First-principles data

compound, space group, theory, remark, "energy of mixing ΔE_mix (reference states: Si5Ge3Sn2 and Si5Ge3C2, both in space group Cm) [meV/atom]"
Si5Ge3SnC, Cm, GFN1-xTB (tight binding), doubtful: it includes the strain energy of another functional's geometry, 124.5